Calculations on Ti6CuTe2 [P-62m] with PBEsol+DMFT yield a largest screened d-shell local moment in the paramagnetic phase of 0.176 μB, a largest instantaneous d-shell moment m<sub>inst</sub> of 1.685 μB and a mass enhancement factor of 1.243. With rMS-RPBEl, we obtain for a neutral Pd interstitial in Pd3S4 [Fd-3m] (56-atom cell) a N(E) within ~0.4 eV of E<sub>F</sub> of 0.402 states/eV per atom. With DFT (r2SCAN), we obtain for MgInBi [F-43m, cubic] a formation energy of -0.10 eV atom⁻¹. Calculations on Ca<sub>4</sub>Sb<sub>2</sub>S [I-42d, tetragonal] with sX-LDA yield a calculated widest band gap in the vicinity of the Fermi level of 1.344 eV and a calculated energy gap between occupied and unoccupied states of 1.344 eV. With SOGGA, we obtain for the Mn<sub>Rh</sub> defect in FeRhCo<sub>2</sub> [I-4m2, tetragonal] (site fraction 1/8) a N(E) within ~0.4 eV of E<sub>F</sub> of 1.390 states/eV per atom, a spin polarisation near the Fermi level of -25.68 %, a net magnetic moment of the simulation cell (spin only) of 55.85 μB and a maximum local spin moment of 3.133 μB. Calculations on Hf<sub>3</sub>TiVN<sub>5</sub> [R3m, rhombohedral] with DFT (r2SCAN) yield a N(E) within ~0.4 eV of E<sub>F</sub> of 0.460 states/eV per atom. With PET-OMat-S (machine-learned potential), we obtain for the (10-10) surface plane of BaMn<sub>3</sub>As<sub>3</sub> [P6<sub>3</sub>/m, hexagonal] (film thickness 15.0 Å) a surface energy γ of 0.29 J/m2. Calculations on Ti<sub>3</sub>Nb<sub>3</sub>GeSi<sub>2</sub> [P-62m, hexagonal] with rev-vdW-DF2 (remark: doubtful: it includes the strain energy of another functional's geometry) yield a formation energy of -0.61 eV atom⁻¹. Calculations on a neutral Mg-on-Pt antisite in Mg8Pt2Bi3 [Cmmm] (26-atom cell) with DFT (LDA) yield a N(E) within ~0.4 eV of E<sub>F</sub> of 0.350 states/eV per atom. With DFT (r2SCAN), we obtain for the Se<sub>S</sub> defect (site 2 of 3) in Y<sub>6</sub>SiS<sub>5</sub> [C2/m, monoclinic] (x_Se = 5%) a N(E) within ~0.4 eV of E<sub>F</sub> of 0.371 states/eV per atom. Calculations on Cs<sub>2</sub>Ga<sub>2</sub>P<sub>2</sub>O [C2/m, monoclinic] with DFT-PBEsol yield a mean atomic volume of 24.3 Å³/atom. With hybrid DFT (HSE06), we obtain for the (1 1 0) surface plane of TaMo<sub>8</sub> [I4/mmm, tetragonal] (film thickness 6.7 Å) a vacuum work function of 4.76 eV.